Computed values

Q: What does r²SCAN+rVV10 give for the band of the O-H stretch of weakly hydrogen-bonded OH bonded to Si (the higher in wavenumber of 2 such; 3 modes per cell) at the reacting site before the step O-H* + HfCp2Cl2 → O-Hf(C5H5)2Cl* + HCl on α-cristobalite SiO2(101) with 4.9 single silanols per nm² (1.6 nm² cell) (remark: such values missed their lab check in r2SCAN+rVV10)?
A: The mean harmonic wavenumber weighted by IR intensity is 3773 1/cm and the harmonic frequency of the deuterated isotopologue (D replacing H) is 2747 1/cm.